Calculated properties

fluorine-functionalized amorphous HfO2 at a coverage of 6.7 F/nm², reaction [C4H9S]* + Ru(tmm)(CO)3 → [C4H9S]Ru(tmm)(CO)2* + CO (Ru(tmm)(CO)3 = tricarbonyl(trimethylenemethane)ruthenium) at a full inhibitor layer of butanethiol (bound by BuSH + F* → C4H9S* + HF; 4.2 per nm²), supercell area of 1.19 nm²; r2SCAN+rVV10 (remark: an unconfirmed saddle; one patch of a glass that a learned potential made; the slab has a lower form); reacting Ru···S separation at the transition state 3.16 Å; reacting Ru···C separation at the transition state 2.91 Å
clean copper (111) surface, reaction [C4H3S]* + Ru(tmm)(CO)3 → [C4H3S]Ru(tmm)(CO)2* + CO (Ru(tmm)(CO)3 = tricarbonyl(trimethylenemethane)ruthenium) at a full inhibitor layer of thiophene (bound by thiophene → C4H3S* + ½ H2; 4.7 per nm²), less one molecule per cell,, supercell area of 1.48 nm²; r2SCAN+rVV10 (remark: an unconfirmed saddle); reacting Ru···S separation at the transition state 2.93 Å; reacting Ru···C separation at the transition state 2.82 Å